Computed values

Within GGA-PBEsol, a Cl-on-N substitution (site 1 of 3) in Zr₄CN₃ in P2/m (1 in every 12 substituted) is found to have a substitution energy E_sub of 3.0 eV.

A S-on-N substitution in cubic ZrN (1 in every 16 substituted) was studied in GGA-PBEsol, where its substitution energy E_sub equals 2.4 eV.

A (11-20) slab of PdRuSi₄ in R-3m (slab thickness = 6.1 Å) was studied in r²SCAN, where its mean density of states in a window of roughly ±0.2 eV centred on E_F equals 0.423 states/eV per atom.

Mg5Zn3O8 in I4/mmm was studied in rigid-ion Morse (force field), where its E_mix (ref. ZnO and MgO, both Fm-3m) equals 2.605 meV atom⁻¹.